{"compound": "CuO2Br", "space_group": "R-3m", "system": "(11-20) surface, 7.9 Å film", "method": "PBEsol", "average nearest-neighbor distance ⟨dNN⟩ [angstrom]": 1.932, "extent of the slab's atomic coordinates along the surface normal [angstrom]": 6.383, "minimum atomic pair distance r_min [angstrom]": 1.857}
{"compound": "gamma-GaSe", "space_group": "R3m", "system": "Ru replacing Ga (Ru_Ga) (site 2 of 2), substituted fraction x = 1/14", "method": "PBEsol", "total spin magnetic moment of the cell [μB]": 1, "maximum local spin moment [μB]": 0.640}
{"compound": "tetragonal Sc3Pd2", "space_group": "P4/mmm", "system": "(110) slab, film 9.2 angstroms in thickness", "method": "SevenNet-l3i5 (machine-learned potential)", "E_surf [J/m2]": 0.9}
{"compound": "rhombohedral MgHf2C", "space_group": "R-3m", "system": "(11-20) slab, film 4.9 angstroms in thickness", "method": "PBEsol", "E_surf [J/m2]": 2.2}
{"compound": "TiFeSi", "space_group": "Pnma", "system": "neutral Fe vacancy, 24-atom cell", "method": "r2SCAN", "avg. 1NN radial relaxation around the defect (+ outward, − inward) [angstrom]": -0.075, "max. displacement of host atoms [angstrom]": 0.158}
{"compound": "Ba2SrCa", "space_group": "F-43m", "system": "(110) surface, 6.6 Å film", "method": "PET-MAD-S 1.6 (machine-learned potential)", "E_surf [J/m2]": 0.3}
{"compound": "monoclinic Li2UBr6", "space_group": "C2/m", "system": "(110) slab, film 11.4 angstroms in thickness", "method": "r2SCAN+SOC", "maximum local spin moment [μB]": 1.989, "highest atom-resolved orbital moment mL in absolute value [μB]": 1.013}
{"compound": "tetragonal Hf2CrN3", "space_group": "I4/mmm", "method": "r2SCAN", "volume [A^3/atom]": 11}
{"compound": "tetragonal LaIrAl6", "space_group": "P4/mmm", "method": "r2SCAN+SOC", "density of states within about 0.4 eV of the Fermi energy [states/eV per atom]": 0.313}
{"compound": "rhombohedral BaIrGa2", "space_group": "R-3m", "system": "(11-20) slab, film 6.4 angstroms in thickness", "method": "PBEsol", "E_surf [J/m2]": 1.1}
{"compound": "tetragonal Ag2AlBO4", "space_group": "I-4", "system": "Pb replacing Al (Pb_Al), substituted fraction x = 1/4", "method": "PBEsol", "remark": "doubtful: the moment doesn't fit the electron count, so bands are partly filled on this k-mesh", "total spin magnetic moment of the cell [μB]": 0.783, "maximum local spin moment [μB]": 0.087}
{"compound": "YCo4Ni8", "space_group": "C2/m", "method": "HISS", "density of states within about 0.4 eV of the Fermi energy [states/eV per atom]": 0.187, "spin polarization near EF [%]": 14.92, "maximum local spin moment [μB]": 2.165}